{"formula": "interstitial H in amorphous In-Zn oxide (In:Zn = 1:2)", "case": "156-atom sample no. 1", "xc": "HISS", "remark": "a learned potential made the glass; the activation energy is too high, to judge by measurements", "activation energy for long-range migration out of the deepest trap site, charge +1 [eV]": 1.30}
{"formula": "Mo(110)-(2×1) with 0.5 ML of O in threefold hollow sites", "case": "Cl atom (in BCl2; bonded to B) of reacted BCl3 (split into BCl2 (on Mo and O) and Cl (on Mo)), 0.89 nm⁻² coverage", "xc": "RPBE ΔSCF on r2SCAN+rVV10 geometries", "remark": "not checked against measurements; other products may be lower", "Cl 2p3/2 binding energy shift relative to Cl bonded to B in gas-phase BCl3 (work function of the adsorbate-free surface added) [eV]": -1.55}
{"formula": "zinc-blende InAs", "case": "B incorporated on the As sublattice (B_As), charge state -2", "xc": "HSE06 (partly with r2SCAN force constants) + T-matrix", "remark": "not checked against measurements; the defect's scattering is probably a little low; a weak resonance can come from the cell's size", "resonance frequency for phonon scattering [THz]": 2.5}
{"formula": "4H-SiC", "sg": "P63mc", "case": "interstitial Ti, 4H polytype, charge +3, spin 1/2, about Cs symmetry, nucleus: C with 4 Si at 1.91 to 2.13 Å and 1 Ti at 1.96 Å, 1.96 Å from the atom with the most spin", "xc": "HSE", "smallest-magnitude principal value of the ¹³C hyperfine tensor [MHz]": -0.32, "¹³C hyperfine tensor eigenvalue with the second-largest absolute value [MHz]": -3.98, "largest-magnitude principal value of the ¹³C hyperfine tensor [MHz]": -8.46, "core polarisation term of the ¹³C isotropic HFCC [MHz]": -1.04}
{"formula": "the gas-phase dissociative electron attachment e⁻ + Fe(CO)4(NH3) → Fe(CO)3(NH3)⁻ + CO", "xc": "B2GP-PLYP-D3(BJ)//ωB97X-D3(BJ)", "remark": "not checked against measurements; the double hybrid and the other functionals disagree", "thermochemical threshold at 0 K [eV]": 2.75}
{"formula": "otherwise H-covered Si(001)-2×1", "case": "reaction SiH2Br2(g) → SiH2Br* + Br* (dissociative adsorption) at the two atoms of one dimer (bare Si and bare Si), 2.36 nm² cell", "xc": "transition-state theory on HSE06-D3(BJ)//r2SCAN+rVV10", "remark": "r2SCAN+rVV10 missed its lab check on barriers", "log10(r/s⁻¹) per free site from the gas at 1 Torr and 600 °C": 4.3, "log10(r/s⁻¹) per free site from the gas at 1 Torr and 800 °C": 3.7, "log10(r/s⁻¹) per free site from the gas at 1 Torr and 1000 °C": 3.4}
{"formula": "monoclinic HfO2", "sg": "P21/c, #14", "case": "Cr incorporated on the Hf sublattice (Cr_Hf)", "xc": "HSE", "remark": "this method missed its lab check on levels", "300 K emission peak width (FWHM) for capture of a CBM electron by the 0 charge state [eV]": 0.76}
{"formula": "the reaction CH3N* → CH2N* + H* on Al-terminated γ-TiAl(110)", "xc": "r2SCAN+rVV10//rev-vdW-DF2", "remark": "not checked against measurements; the slab's lower magnetic state isn't used", "ΔEr (each adsorbed species calculated separately) [eV]": -0.17}
{"formula": "O vacancy with added H near the amorphous Al2O3/amorphous In3GaZn2O8 interface", "case": "distance from interface 1 into the amorphous In3GaZn2O8: 2.6 Å", "xc": "HSE", "remark": "one site in one model; the defect moves or rebonds away from this site; a lower structure may be missing; the passivant doesn't stay bonded at the defect; not checked against measurements", "binding energy of H relative to a free H atom (positive if bound), charge state +2 before and after binding [eV]": 2.49}
{"formula": "amorphous InGaZnO4 with a low mass density of 4.75 g cm⁻³", "case": "O atom (neighbours Ga at 1.83 Å (which has 4 O), Zn at 2.00 Å (4 O), In at 2.08 Å (5 O)), melt-quench model no. 1, without defects", "xc": "r²SCAN", "remark": "not checked against measurements; a learned potential made the glass", "initial-state contribution to the O 1s binding energy shift from the average over O atoms in the defect-free film [eV]": -0.37}
{"formula": "gaseous GaH2(AsH3)", "case": "name: (arsine)dihydridogallium", "xc": "ωB97M-V//ωB97X-D3(BJ)", "Ga 4p weight in the excess-electron MO of the relaxed anion [%]": 53, "Ga 4s weight in the excess-electron MO of the relaxed anion [%]": 24, "H 1s weight in the excess-electron MO of the relaxed anion [%]": 18, "rms radius of the added electron's orbital at the anion equilibrium geometry [Å]": 2.1}
{"formula": "m-ZrO2", "case": "Si incorporated on the Zr sublattice next to the H interstitial (Si_Zr–H_i), charge +1, C1 symmetry, local vibrational mode: the 5th highest of 6, mainly a stretch of O-Si", "xc": "r²SCAN", "remark": "its lab check passed, but had no case like this", "vibrational frequency in the harmonic approximation [cm^-1]": 869, "ω_harm (defect ²⁸Si → ³⁰Si) [cm^-1]": 857, "harmonic LVM frequency with one ¹⁶O located 1.65 Å from the defect Si replaced by ¹⁸O [cm^-1]": 850}
{"formula": "GaAl7N8", "sg": "Cm", "case": "Cr on Ga's site, an ordered alloy", "xc": "r2SCAN with HSE06 band edges", "remark": "a charge may not be stable; this method missed its lab check", "most positive thermodynamically stable charge state [e]": 3, "lowest stable charge state [e]": -2}
{"formula": "YAl3N4", "sg": "Cm", "case": "Mn on Y's site, an ordered alloy", "xc": "HSE", "nearest-neighbour Mn–N distance, charge state -1 [Å]": 2.03, "off-center displacement of Mn (charge state -1) [Å]": 0.06}
{"formula": "gas-phase dissociative ionization e⁻ + TiMeF3 → TiF3⁺ + CH3 + 2 e⁻", "xc": "PBE0-D3(BJ)//ωB97X-D3(BJ)", "remark": "not checked against measurements", "thermochemical threshold at 0 K [eV]": 11.77}
{"formula": "rock-salt MgO supercell with 4 of its 16 Mg atoms replaced by Be", "case": "one special quasirandom structure, (111) epitaxial film, biaxial misfit strain -2%, P1", "xc": "r2SCAN+rVV10", "remark": "not checked against measurements; for one orientation of the dopants", "average Be bond length [Å]": 1.598, "minimum bond length around Be [Å]": 1.517, "effective co-ordination number of beryllium": 3, "largest deviation of Be from its ideal lattice site [Å]": 0.97, "average Mg bond length [Å]": 2.062, "minimum bond length around Mg [Å]": 1.962}